Compound; Case; Theory; Remark; Result
isolated Ne⁰–Co⁰ atom pair; spin-polarized (unrestricted), lowest state found; scalar-relativistic r2SCAN; -; "net number of unpaired electrons at 1.8 Å 3; net number of unpaired electrons at 2 Å 3; net number of unpaired electrons at 2.2 Å 3; net number of unpaired electrons at 2.4 Å 3; net number of unpaired electrons at 2.6 Å 3"
the second intermediate in the aqueous cleavage of the Si-O bond of SiF3-OSiH3 (a cluster model of SiO2) by water (helped by NH4⁺); "3 further explicit waters, etchant at 1 mol/L, associative path; at this point: adduct"; B3LYP-D4/C-PCM; -; distance between the central Si and the leaving O 1.665 Å
SiI₄ adspecies on the Si termination of Mo₃Si(110); -; detailed balance with unit sticking on rev-vdW-DF2; "this method missed its lab check on binding energies; some starts fell apart, so it may be short-lived"; "log10 of the rate constant for desorption in s⁻¹ at 200 °C -9.3; log10 of the rate constant for desorption in s⁻¹ at 300 °C -4.8; log10 of the rate constant for desorption in s⁻¹ at 400 °C -1.6"
OH-terminated α-cristobalite SiO₂(101) with 4.9 OH nm⁻² as single silanols; "reaction O-SiH2(NHtBu)* + H → O-SiH(NHtBu)* + H2 (hydrogen abstraction by a radical; following O-H* + SiH2(NHtBu)2 → O-SiH2(NHtBu)* + tBuNH2; the grafted Si is bonded to one O of the surface), slab area 1.63 nm² per cell"; HSE06-D3(BJ)//r2SCAN+rVV10 with a ωB97M-V cluster correction; "not checked against measurements; no saddle was found"; overall energy barrier including desorption (largest rise from any state to a subsequent one) 0.06 eV